Simulation summary

Task: estimate the DFT (LDA) result for a C-on-N substitution (C_N) (site 4 of 8) in Sc5Y3N8 in Cm, No. 8 (1 of 16 replaced) (remark: doubtful: it includes the strain energy of another functional's geometry).
Answer: substitutional energy 4.98 eV